DFT results

compound & space group & system & method & theoretical smallest direct gap [eV] \\
\hline
ordered AlAs0.5Sb0.5 & P3m1 & -3.6% biaxial strain in the (10-10) plane & HSE06 & 0.578 \\